- ordered Sc0.5In0.5N in R-3m: WC reciprocal of the direction-averaged inverse hole effective mass 0.414 mₑ